DFT results

two-step (AB) thermal ALD of Mo on single-crystal Mo(321), A = MoO2Cl2, B = Al(CH3)3, doses: 10 Pa for 2 s then 100 Pa for 10 s, with 5 s purges by a mean-field microkinetic model on RPBE//rev-vdW-DF2 (worse than guessing on published processes) (remark: this model missed its lab check; every site acts as a step edge in the model; saturation is unsure, as dense layers rebuild the surface; no growth of Mo, with solid Al2O3 favoured; that may be false, as this functional puts deposition too far uphill) => net Mo growth per cycle at 300 °C 0.00 atoms/nm², net Mo growth per cycle at 400 °C -0.0078 atoms/nm²